1. AuAl8 (I4/mmm), (100) surface, 8.5 Å film: WC work function 3.9 eV